The (1 0 0) facet of tetragonal HfNi2GaAs (hafnium nickel gallium arsenide) (space group I4mm) (5.7 Å thick) was studied in PBEsol, where its work function equals 4.45 eV.

The (0 1 0) facet of orthorhombic NbMnP (niobium manganese phosphide) (space group Pnma) (7.1 Å thick) was studied in LDA, where its work function equals 4.24 eV.

orthorhombic NiGe (0 0 1) (space group Pnma) (8.6 Å thick) was studied in PBEsol, where its work function equals 4.56 eV.

Within PBEsol, the (11-20) surface of InAlCTe (space group R3m) (5.4 Å film) is found to have a work function of 4.32 eV.

A (110) surface slab of WGeSi (approx. thickness 9 Å, Sn instead of the outermost Ge) was studied in PBE, where its work function equals 4.40 eV.

The (11-20) surface of VWN2 (space group P-6m2) (7.1 Å film) was studied in PBE, where its work function equals 4.53 eV.

CsCl-type TiZn (1 1 0) (4.4 Å thick) was studied in HSE06, where its work function equals 4.35 eV.

Within PBE, the (110) surface of TiZrC2 (space group P4/mmm) (11.4 Å film) is found to have a work function of 4.11 eV.

Within PBEsol, L12 LiAu3 (1 1 1) (4.6 Å thick) is found to have a work function of 4.95 eV.

An As-on-Se substitution (As_Se) in a sheet of ordered GeS1.5Se0.5 (1/6 substitution) was studied in PW91 (remark: doubtful), where its work function equals 5.37 eV.

V substituting for Mo in a sheet of MoSe2 (25% V) was studied in PBE, where its work function equals 5.39 eV.

The (1 1 0) facet of tetragonal WAlAs (tungsten aluminum arsenide) (space group I4mm) (11.6 Å thick) was studied in rSCAN, where its work function equals 4.09 eV.

rock-salt MnO (0 0 1) (space group Fm-3m) (8.7 Å thick) was studied in vdW-DF-C09 (remark: not the ground state), where its work function equals 3.10 eV.

Within r2SCAN, orthorhombic CrAs (1 0 0) (5.6 Å thick) (remark: doubtful: the cells may differ in a second way, such as a distortion that only some of them made, so their differences needn't come from the stated change) is found to have a work function of 5.33 eV.

Within PBE, the (10-10) facet of hexagonal CoAl intermetallic (space group P6_3/mmc) (7.0 Å thick) (remark: doubtful: the cells may differ in a second way, such as a distortion that only some of them made, so their differences needn't come from the stated change) is found to have a work function of 4.36 eV.

rock-salt ZrN (0 0 1) (space group Fm-3m) (18.2 Å thick) was studied in r2SCAN, where its work function equals 2.11 eV. Experimentally, ZrN (Fm-3m) has a work function of 3.9 eV.